* transition state for hydrolytic cleavage of the Ga-N bond of the GaF2(H2O)-NHGa(OH)2(H2O) cluster of GaN under acid attack by H3O⁺ in water, 3 further explicit waters, etchant at 1 mol/L, hydrolysis; at this point: Ga-N breaks and H transfer: ωB97M-V/SMD//B3LYP-D4 Wiberg bond index of the Ga–N bond to the leaving group 0.12, partial charge on the central Ga from IAO population analysis 1.42 e, IAO charge q(N) of the leaving atom -0.99 e